Simulation summary

PbRhSr [C2/m, no. 12]
functional: r²SCAN
electrons per atom (filled shells, Rh 4d): 8.6
band centre from the Fermi level (filled shells, Rh 4d): -1.95 eV
electrons per atom (filled shells, Pb 6s): 1.7
band centre from the Fermi level (filled shells, Pb 6s): -8.84 eV
electrons per atom (filled shells, Pb 6p): 3.0
band centre from the Fermi level (filled shells, Pb 6p): -2.25 eV